Simulation summary

crystal & space group & functional & reflectance at 589 nm [%] & refractive index at 589 nm & extinction coefficient at 589 nm & refractive index at 193 nm & extinction coefficient at 193 nm \\
\hline
monoclinic GaIn$_{3}$As$_{2}$Sb$_{2}$ & Pm & rev-vdW-DF2 & 45.05 & 4.545 & 1.529 & 0.813 & 2.100 \\